Computed values

[r2SCAN] Au7PdCu (P-31c, No. 163): volume = 16.7 Å³/atom
[r2SCAN] Cs3KO8 (C2): energy of formation = -0.81 eV/atom
[r2SCAN] Co2Ru2NbTi (Imm2, No. 44): volume = 13.7 Å³/atom
[HSE06] Al3TaTi2 (Cmmm, No. 65): calculated band gap = 0.00 eV
[HSE06] MnAu2 (I4/mmm): calculated band gap = 0.00 eV
[r2SCAN] Al2GaCo3 (P4/mmm, No. 123): lattice constant a = 2.831 Å, lattice constant c = 8.473 Å, density = 7.350 g/cm³, mean distance to the nearest neighbour = 2.448 Å
[PBEsol] Al5SiTe4 (I4/m, No. 87) (remark: without LO-TO splitting): top optical phonon = 339 cm-1
[r2SCAN] In3AsSb2 (Cm), +1.6% uniaxial strain along [010]: density of states within about 0.2 eV of the Fermi level = 0.377 states/eV per atom